crystal	space group	theory	remark	result	experimental value
cubic aluminium arsenide	-	a model fitted to full electron-phonon transport (PBEsol, on bands fitted to HSE06's, with spin-orbit coupling)	-	best power factor with holes, as a mean over directions, by a model fitted to full matrix elements 17 μW/(cm K²)	-
Li$_2$VF$_4$	Imma	Boltzmann equation in r2SCAN+U	without scattering by spins	ratio of the best direction's lattice thermal conductivity to the worst's at 300 K by the Boltzmann equation in r2SCAN+U 1.53; lattice thermal conductivity in its worst direction at 300 K by the Boltzmann equation in r2SCAN+U 4.66 W/(m K); mean lattice thermal conductivity in r2SCAN+U at 300 K 5.71 W/(m K)	-
rock-salt scandium monosulphide	-	DFT (r2SCAN)	-	density 3.62 g/cm³; energy above competing phases 15 meV/atom; cohesive energy 5.58 eV/atom; states at Fermi level 0.51 per eV per atom	density 3.59 g/cm³ (pycnometry)
LaRu2P2	I4/mmm	DFT (r2SCAN)	-	calculated band gap 0.00 eV	band gap 0 eV (a metal, no gap)